According to r²SCAN, the Lu₂CoRu₃ (011̄2) surface [R3̄m] has a surface energy of 2.13 J/m2.
According to r²SCAN+rVV10, LaAsSe [C2/m] has a bulk elastic modulus of 68 GPa.
At the r²SCAN level, Cu₄MoO₅ [I4̄] shows a calculated band gap of 0.38 eV.
At the r²SCAN level, the (301) surface of Fe2RhPd [I4/mmm] shows a surface energy of 2.01 J/m2.